monoclinic AgCuO (space group P21/m) was studied in WC (remark: doubtful: it includes the strain energy of another functional's geometry), where its E_form equals -0.21 eV/atom.